Computed values

- mercurous oxide (Hg₂O) (C2/c, No. 15): r²SCAN+rVV10 calculated density 11.96 g/cc, E_hull (compound itself excluded from the hull) 33 meV/atom, cohesive energy per atom 1.71 eV per atom
- rubidium nickel arsenide (Rb₂NiAs₂) (Cmcm, No. 63): DFT-r2SCAN calculated density 4.34 g/cc, E_hull (compound itself excluded from the hull) -40 meV/atom, cohesive energy per atom 2.90 eV per atom